Crystal  Space group  Case  Method  Distance from C to its nearest atom (in the bulk, charge 0) [Å]  Löwdin charge of C (in the bulk, charge 0) [e]  Relaxation volume (in the bulk, charge 0) [Å³]
Si  Fd-3m  C on Si's site at the Frank partial of interstitial type, Burgers vector 1/3⟨111⟩, line along ⟨110⟩, fault plane (111), core structure: 5/7 ring, with every atom fourfold, one defect per 15.4 Å of line  r2SCAN  2.01  -0.77  -25.1